Calculated properties

ThVB4 [Cmmm] was studied in DFT (PBEsol), where its average linear CTE at 300 K from full quasi-harmonic PBEsol calculations equals 5.1 ppm/K and its fraction of the positive thermal expansion canceled by negative-Grüneisen modes at 300 K (PBEsol) equals 0.0 %.
Within r2SCAN meta-GGA, Ho2Ni2AlB6 (holmium nickel aluminum boride) [Cmmm] is found to have a mass density of 7.61 g/cm³, an E_hull (compound itself excluded from the hull) of 12 meV atom⁻¹ and a density of states at the Fermi energy of 0.34 per eV per atom.
Within PBEsol with the coupling to phonons, Ac2PBr [R-3m] is found to have an electronic heat capacity coefficient γel of 4.27 mJ/(mol K²).
Within r2SCAN+rVV10, CsW3O9 [P6/mmm] is found to have a maximum plasma energy ħω_p of 4.72 eV and a maximum-to-median ratio of the three principal plasma frequencies of 1.7.
ordered Rb0.5Na1.5Hg [P6/mmm] was studied in r2SCAN meta-GGA, where its calculated bandgap energy equals 0.00 eV.
NaCa2N (sodium calcium nitride) [R-3m] was studied in r2SCAN meta-GGA, where its cell volume per atom equals 27.0 Å^3/atom.
Within HSE06 hybrid DFT, K2SiAs2 [Ibam] is found to have a calculated Eg^dir of 2.09 eV.
Ti6AuIn intermetallic [Fm-3m] was studied in r2SCAN meta-GGA, where its formation energy from the elements equals -0.23 eV atom⁻¹.
lanthanum monohydride [Fm-3m] was studied in r2SCAN+rVV10, where its net spin moment equals 0.00 μ_B/atom.
NaSc(SO4)2 [P3] was studied in HSE06 hybrid DFT, where its calculated Eg^dir equals 6.73 eV.
Within r2SCAN+rVV10, KAu3S2 (potassium gold sulfide) [P-3m1] is found to have a maximum eigenvalue of the hole effective-mass tensor of 1.02 m_0, a separation ΔE between the top valence band and the next lower band at the hole band edge of 0.00 eV, a minimum CB to CB+1 separation ΔE_min around the CBM of 1.05 eV and a minimum VB1–VB2 splitting over states near the VBM of 0.00 eV.
Within r2SCAN meta-GGA, Ba3Cu intermetallic [P-6m2] is found to have a mass density of 3.84 g/cm³ and an E_coh of 2.39 eV atom⁻¹.
CH3NH3F [R3m] was studied in r2SCAN+rVV10, where its net spin moment equals 0.00 μ_B/atom.
Within r2SCAN meta-GGA, CsLi4Cl5 [Cmmm] is found to have a mass density of 2.51 g/cm³ and an E_coh of 3.44 eV atom⁻¹.
Within r2SCAN meta-GGA, CaNiPdP2 (calcium nickel palladium phosphide) [I-4m2] is found to have a r2SCAN square-wire resistivity ρ (w = 8 nm, T = 300 K) of 21.1 uOhm cm.
La6Ge2I5Br2 [C2/m] was studied in r2SCAN+rVV10, from the Fermi surface, where its average plasma frequency equals 1.76 eV.